| compound | case | theory | remark | gallium-69 contact hyperfine constant [MHz] | b(⁶⁹Ga) (axial hf term, A∥ = a + 2b) [MHz] |
|---|---|---|---|---|---|
| wurtzite GaN | rhodium substitutional on gallium, charge +1, spin 1/2, about C1 symmetry, nucleus: Ga with 4 N at 1.93 to 1.97 Å, 3.19 Å from the atom with the most spin | PBEsol on HSE06 geometries | the isotropic part lacks core polarization | -17.6 | -0.91 |